Computed values

The reaction O-H* + Ta(NMe2)5 → O-Ta(NMe2)4* + HNMe2 (Ta(NMe2)5 = pentakis(dimethylamido)tantalum) on disordered RuO2 layer on Ru(0001), with 3.8 OH per nm² (a model of ruthenium's native oxide) (1.57 nm² cell, gas at 10 Pa) was studied in transition-state theory on rev-vdW-DF2//r2SCAN+rVV10 (remark: this method missed its lab check on sticking probabilities; a structure isn't fully relaxed; its electronic state is in doubt; one patch of a glass that a learned potential made), where its log10 of the reverse rate constant in s⁻¹ at 250 °C equals 10.4 and its log10 of the fraction of impinging molecules that react at 250 °C equals 0.0.